compound  space group  functional  calculated VBM–CBM gap [eV]
calcium magnesium sulfide CaMgS2  R-3m, no. 166  r2SCAN  3.16
ScAl5N6  R3  PBE  3.91